Computed values

tungsten(VI) oxytetrabromide (WOBr4) in I4, No. 79 by an independent-particle absorption spectrum (r2SCAN+rVV10, shifted to HSE06's gap) → birefringence Δn at 589 nm 1.301, RI at 589 nm 3.56, computed optical absorption edge minus bandgap 0.00 eV
NaCuS in P-6m2, No. 187 by an independent-particle absorption spectrum (r2SCAN+rVV10, shifted to HSE06's gap) → birefringence Δn at 589 nm 0.557, RI at 589 nm 2.54, computed optical absorption edge minus bandgap 0.15 eV
Ga3SbTe2 in P3m1, No. 156 by an independent-particle absorption spectrum (r2SCAN+rVV10, shifted to HSE06's gap) → birefringence Δn at 589 nm 0.292, RI at 589 nm 3.88, computed optical absorption edge minus bandgap 0.17 eV
ordered Ga0.5Al0.5Sb in P3m1, No. 156, gap: own, wavelength: 589, thickness: 500 by r2SCAN → birefringence Δn at 589 nm 0.309
orthorhombic tin(II) fluoride by an independent-particle absorption spectrum (r2SCAN, shifted to HSE06's gap) → birefringence Δn at 589 nm 0.044, RI at 589 nm 1.86, computed optical absorption edge minus bandgap 0.70 eV
Li3NbS4 in I-42m, No. 121 by an independent-particle absorption spectrum (r2SCAN, shifted to HSE06's gap) → birefringence Δn at 589 nm 0.005, RI at 589 nm 2.36, computed optical absorption edge minus bandgap 0.19 eV
carbon nitride (C3N4) in P-6m2, No. 187 by an independent-particle absorption spectrum (r2SCAN+rVV10, shifted to HSE06's gap) → birefringence Δn at 589 nm 0.749, RI at 589 nm 2.09, computed optical absorption edge minus bandgap 1.48 eV
NaSr2ReO6 in I4/m by an independent-particle absorption spectrum (r2SCAN, shifted to HSE06's gap) → birefringence Δn at 589 nm 0.013, RI at 589 nm 2.23, computed optical absorption edge minus bandgap 0.26 eV
K2CuGaP2 in Ibam, No. 72 by an independent-particle absorption spectrum (r2SCAN+rVV10, shifted to HSE06's gap) → birefringence Δn at 589 nm 0.608, RI at 589 nm 3.37, computed optical absorption edge minus bandgap 0.97 eV
Hg3BO3 in R-3c, No. 167 by an independent-particle absorption spectrum (r2SCAN, shifted to HSE06's gap) → birefringence Δn at 589 nm 0.444, RI at 589 nm 2.27, computed optical absorption edge minus bandgap 0.22 eV
Sr5Hg7Ti12O36 in Immm by an independent-particle absorption spectrum (r2SCAN, shifted to HSE06's gap) → birefringence Δn at 589 nm 0.082, computed optical absorption edge minus bandgap 0.11 eV
KY(TeO3)2 in Pnma by an independent-particle absorption spectrum (r2SCAN, shifted to HSE06's gap) → birefringence Δn at 589 nm 0.109, RI at 589 nm 1.90, computed optical absorption edge minus bandgap 0.35 eV
Rb2Pt3S4 in Fmmm, No. 69 by an independent-particle absorption spectrum (r2SCAN+rVV10, shifted to HSE06's gap) → birefringence Δn at 589 nm 0.074, RI at 589 nm 2.72, computed optical absorption edge minus bandgap 0.20 eV
barium tellurite (BaTeO3) in P21/m, No. 11 by an independent-particle absorption spectrum (r2SCAN, shifted to HSE06's gap) → birefringence Δn at 589 nm 0.170, RI at 589 nm 1.99, computed optical absorption edge minus bandgap 0.01 eV
Hg2GeO4 in Fddd, No. 70 by an independent-particle absorption spectrum (r2SCAN, shifted to HSE06's gap) → birefringence Δn at 589 nm 0.178, RI at 589 nm 2.16, computed optical absorption edge minus bandgap 0.37 eV
SeBr2Cl2 in I-42m by an independent-particle absorption spectrum (r2SCAN+rVV10, shifted to HSE06's gap) → birefringence Δn at 589 nm 0.253, RI at 589 nm 2.55, computed optical absorption edge minus bandgap 0.17 eV
SrZn3ZrN4 in P42/m, No. 84 by an independent-particle absorption spectrum (r2SCAN, shifted to HSE06's gap) → birefringence Δn at 589 nm 0.092, RI at 589 nm 2.63, computed optical absorption edge minus bandgap 0.18 eV
Hg6(PF6)Te4F3 in I4/m, No. 87 by an independent-particle absorption spectrum (r2SCAN, shifted to HSE06's gap) → birefringence Δn at 589 nm 0.030, RI at 589 nm 2.41, computed optical absorption edge minus bandgap 0.40 eV
Li2MgGeS4 in I-4, No. 82, gap: own, wavelength: 589, thickness: 500 by r2SCAN → birefringence Δn at 589 nm 0.026, ν_d 15.6
RhSbAs in P21/c, No. 14, gap: own, wavelength: 589, thickness: 500 by r2SCAN → birefringence Δn at 589 nm 0.267
KAuCl3 in I4/m by an independent-particle absorption spectrum (r2SCAN+rVV10, shifted to HSE06's gap) (remark: on HSE06's gap) → birefringence Δn at 589 nm 0.804, RI at 589 nm 1.25
BaAg2GeSe4 in I222 by an independent-particle absorption spectrum (r2SCAN+rVV10, shifted to HSE06's gap) → birefringence Δn at 589 nm 0.255, RI at 589 nm 2.92, computed optical absorption edge minus bandgap 1.32 eV
monoclinic Ag2Mo2O7 in P21/c by an independent-particle absorption spectrum (r2SCAN, shifted to HSE06's gap) → birefringence Δn at 589 nm 0.045, RI at 589 nm 2.48, computed optical absorption edge minus bandgap 0.03 eV
β-Sn2P2O7 in P-1 by an independent-particle absorption spectrum (r2SCAN, shifted to HSE06's gap) → birefringence Δn at 589 nm 0.056, RI at 589 nm 1.84, computed optical absorption edge minus bandgap 0.34 eV